DFT results

We ran PBE+U on Sr4MnWO8 (Cmmm) and found that its magnetization M is 0.00 μB/atom. When CrCS (Pmn2_1) (uniaxial strain ε = -1.5% along [001]) is calculated with r2SCAN meta-GGA, the density of electronic states g(E) within roughly 0.2 eV on either side of the Fermi level is 0.586 states/eV per atom.